Calculated properties

amorphous SiO2 with 4.1 Si-CH3 groups/nm², C atom (in a molecule with no bond to the surface; bonded to 3 H and C) of intact adsorbed Si(nPr)(OMe)3, θ = 0.69 nm⁻² by r2SCAN on r2SCAN+rVV10 geometries (remark: one small patch, and a learned potential made the glass) => ground-state q_Bader(C) 0.01 e, Bader charge on C in the core-hole state, including the charge of the hole -1.11 e, number of electrons gained by the adsorbate on core-hole formation from Bader analysis, which overestimates the charge transfer 0.04
pristine TiN(100), C atom (bonded to 2 H and 2 C; one of 2 alike) of intact adsorbed 3-hexyne, θ = 0.86 nm⁻² by r2SCAN on r2SCAN+rVV10 geometries (remark: a bond of the surface opens; the hole is probably overscreened in this small cell) => Bader charge on C in the core-hole state, including the charge of the hole -1.05 e, number of electrons gained by the adsorbate on core-hole formation from Bader analysis, which overestimates the charge transfer 0.56
Ru(0001) surface with a monolayer of hydrogen adsorbed at fcc hollow sites, C atom (in C11H24N3Zr, which has no bond to the surface; bonded to H, 2 C and Zr; one of 5 alike) of reacted ZrCp(NMe2)3 (turned into C11H24N3Zr (with H from the slab, with no bond to the surface)), θ = 0.99 nm⁻² by r2SCAN on r2SCAN+rVV10 geometries (remark: other products may be lower) => ground-state q_Bader(C) -0.19 e, initial-state ΔBE(C 1s) range across like atoms (max − min) 0.32 eV
2×1-reconstructed Si(100) slab with both atoms of every dimer singly H-terminated, C atom (in C7H7O; bonded to 3 C) of reacted benzaldehyde (turned into C7H7O (with H from the slab, on Si)), θ = 0.85 nm⁻² by r2SCAN on r2SCAN+rVV10 geometries (remark: other products may be lower) => ground-state q_Bader(C) -0.09 e, Bader charge on C in the core-hole state, including the charge of the hole -1.21 e, number of electrons gained by the adsorbate on core-hole formation from Bader analysis, which overestimates the charge transfer 0.10
HfO2(-111) (monoclinic, clean surface), C atom (in C4H12NSi; bonded to N and 3 C) of reacted SiH2(NHtBu)2 (split into C4H12NSi (on Hf and O) and C4H10N (on Hf)), θ = 0.76 nm⁻² by r2SCAN on r2SCAN+rVV10 geometries (remark: other products may be lower) => ground-state q_Bader(C) 0.37 e, Bader charge on C in the core-hole state, including the charge of the hole -0.71 e, number of electrons gained by the adsorbate on core-hole formation from Bader analysis, which overestimates the charge transfer 0.15
clean Ir(111), C atom (in C14H17Ru; bonded to 3 H and C; 4.9 Å above the adsorbate-free surface's top heavy atom) of reacted Ru(EtCp)2 (split into C14H17Ru (on Ir) and H (on Ir)), θ = 0.98 nm⁻² by r2SCAN on r2SCAN+rVV10 geometries (remark: other products may be lower) => ground-state q_Bader(C) 0.00 e
hydroxylated alpha-phase Al2O3 (0001) with 15.3 × 10¹⁴ bridging OH groups per cm², C atom (in C2F3O2; bonded to 3 F and C) of the adsorbed product of the step OH* + CF3COOH → O2CCF3* + H2O, θ = 0.73 nm⁻² by r2SCAN on r2SCAN+rVV10 geometries (remark: the product may have lower forms) => ground-state q_Bader(C) 1.84 e, Bader charge on C in the core-hole state, including the charge of the hole 0.94 e, number of electrons gained by the adsorbate on core-hole formation from Bader analysis, which overestimates the charge transfer 0.11
clean Mo(110), C atom (bonded to O and W, and to 3 Mo of the surface; C-O 1.36 Å, C-W 2.46 Å, C-surface Mo 2.03 to 2.30 Å; one of 2 alike) of intact adsorbed W(CO)6, θ = 0.89 nm⁻² by r2SCAN on r2SCAN+rVV10 geometries (remark: partly dissociated, with a bond stretched by over 18%) => ground-state q_Bader(C) -0.23 e, Bader charge on C in the core-hole state, including the charge of the hole -0.73 e, number of electrons gained by the adsorbate on core-hole formation from Bader analysis, which overestimates the charge transfer 1.06, initial-state ΔBE(C 1s) range across like atoms (max − min) 0.10 eV